First-principles data

CsFeO7P2 (P21/c, No. 14) by r2SCAN+U => oxygen 2p occupation number per atom 5.1, VBM-referenced center of mass of the occupied O 2p partial DOS -2.85 eV
Cu3La3Zn8 (Immm, No. 71) by r²SCAN => unscreened intraband plasma energy 3.53 eV, lowest bare plasma energy over all polarisations 2.87 eV, energy of the lowest plasmon mode 12.71 eV, −ε′/ε″ (633 nm) 0.47, total solar absorptance of an opaque surface 33 %, light transmittance τv of a 10 nm layer 24 %
BaAuGa2Sn (Imm2) by r²SCAN => unscreened intraband plasma energy 4.33 eV, lowest bare plasma energy over all polarisations 3.55 eV, energy of the lowest plasmon mode 11.55 eV, −ε′/ε″ (633 nm) 0.08, total solar absorptance of an opaque surface 39 %, light transmittance τv of a 10 nm layer 25 %
Sc2Zn3Al3 (Pmmm) by r²SCAN => bare plasma frequency ωpl 5.23 eV, RMS Fermi velocity 6.41 ×10⁵ m/s, electrical resistivity times electron MFP 12.4 ×10⁻¹⁶ Ω m², min. plasma freq. 4.77 eV, max. plasma freq. 5.55 eV, best-axis ρλ 10.7 ×10⁻¹⁶ Ω m²
AgAlBaGe2 (I-4m2, No. 119) by r²SCAN => volume per atom 22.7 Å^3/atom
FeHPSc (P4/nmm, No. 129) by r²SCAN => ε″ (interband, 0.5 eV) 38, ε″ (interband, 0.75 eV) 28, ε″ (interband, 1 eV) 30, ε″ (interband, 1.25 eV) 31, ε″ (interband, 1.5 eV) 26, ε″ (interband, 2 eV) 17
RuTi2Zr (Immm, No. 71) by r²SCAN => modulus of rigidity (G) 72.3 GPa, elastic modulus (E) 185 GPa, Poisson ratio (ν) 0.28, mass per unit volume 6.94 g/cm^3, bulk modulus 141 GPa, universal elastic anisotropy (AU) 0.11
Ba2GeS5Y (Cmc21, No. 36) by HSE06 => calculated bandgap energy 0.00 eV
VO2 (P1) by r2SCAN+U => C24 14.5 GPa, C25 -11.1 GPa, C26 -7.1 GPa, C34 1.8 GPa, C35 -11.0 GPa, C36 4.0 GPa
GaSe4Y6 (Cmcm, No. 63) by r2SCAN+rVV10 => Fermi-level density of states 0.52 per eV per atom
As3Sc2Y (P-3m1, No. 164) by r²SCAN => ε″ (interband, 0.5 eV) 2.7, ε″ (interband, 0.75 eV) 0.41, ε″ (interband, 1 eV) 2.9, ε″ (interband, 1.25 eV) 15, ε″ (interband, 1.5 eV) 15, ε″ (interband, 2 eV) 13
La6PtAg5 (Cmmm) by r²SCAN => width of the energy range where the principal components of Re ε differ in sign 0.00 eV, mean imaginary part of the interband dielectric function from 800 to 2500 nm 26
Cs11LiMn4O16 (I-42m) by r2SCAN+U => ΔE_hull 5 meV/atom, mass per unit volume 4.70 g/cm^3
IP7Sr2 (P213, No. 198) by r2SCAN+rVV10 => modulus of rigidity (G) 12.1 GPa, elastic modulus (E) 32.5 GPa, Poisson ratio (ν) 0.34, mass per unit volume 3.50 g/cm^3, bulk modulus 34.2 GPa, universal elastic anisotropy (AU) 2.8
Ge4Pd2Sc3 (C2/m, No. 12) by r²SCAN (remark: metallic, and in good metals electrons carry most of the heat) => Pugh's ratio B/G 2.19, longitudinal sound velocity vL 5.21 km/s, S-wave velocity VS 2.78 km/s, average sound velocity 3.10 km/s, Debye temperature 353 K, minimum lattice contribution to the thermal conductivity 0.88 W/m·K
CaO4SiZn (Cmcm, No. 63) by r²SCAN => Pugh's ratio B/G 2.63, longitudinal sound velocity vL 7.09 km/s, S-wave velocity VS 3.56 km/s, average sound velocity 4.00 km/s, Debye temperature 519 K, minimum lattice contribution to the thermal conductivity 1.5 W/m·K